First-principles data

* FeCu3PtPd4 (space group Fmm2): DFT (r2SCAN) magnetic moment 0.5 Bohr magnetons per atom
* Mn3P, (001) film, about 9 Å thick: DFT (PBEsol) (remark: not the ground state; doubtful) magnetic moment 0.9 Bohr magnetons per atom